Simulation summary

| formula | system | theory | remark | result |
|---|---|---|---|---|
| amorphous In-Ga-Zn oxide (In:Ga:Zn = 3:1:1) | In atom (bonded to 6 O; 2.65 Å from the defect) at interstitial H (charge +1; as a hydroxyl; nearest metals Zn at 2.3 Å, In at 2.6 Å, In at 2.6 Å, In at 2.6 Å and In at 3.0 Å) | HSE06 on r2SCAN geometries | such values missed their lab check, which had only other elements; a learned potential made the glass; the structure isn't a minimum in HSE06; includes a lasting rearrangement of the glass | indium-115 quadrupolar coupling C_Q -187 MHz |
| clean Al(111) single-crystal surface | ordered monolayer of the phosphonic acid C10H6F17O3P (R-PO(OH)2 → RPO3H* + ½ H2, R = 1H,1H,2H,2H-perfluorodecyl), surface density 3.63 molecules per nm², 1 in each cell | r2SCAN+rVV10 on rev-vdW-DF2 geometries | not checked against measurements; a thicker slab binds a little more weakly | ΔE_rxn per molecule (vs uncoated surface + gas, negative if favourable) -3.27 eV |
| joint attack of HF and H3O⁺ in water that cleaves the Ge–O bond of Ge(OH)F2-OSiH3 (a molecular model of SiGe oxide) | 3 additional explicit water molecules, 1 M preassociated etchant, associative pathway | ωB97M-V/SMD//B3LYP-D4 | this method missed its lab check | ΔG‡(25 °C, largest rise from reactants or any earlier minimum) 42.7 kJ/mol; base-10 logarithm of the per-bond Eyring rate in s⁻¹ at 25 °C and a pre-associated etchant concentration of 1 mol L⁻¹ 5.3 |
| CH3CH2I* → CH3CHI* + H* on Mo(110) precovered with 5.3 Br/nm² | surface cell area 1.12 nm² | harmonic transition-state theory on RPBE//rev-vdW-DF2 | the layer rearranges into a higher form than its reference, and a lower one may exist; the path may rise further; any barrier to entering the layer is left out; only an estimate, as no saddle converged; further bonds break past the saddle | log10(reaction probability per collision from the gas) at 300 °C, site blocking by the layer ignored -20.4 |